Calculations on HgHfSe2 (R-3m) with r2SCAN meta-GGA yield a mh* (harmonic average over directions) of 0.843 mₑ.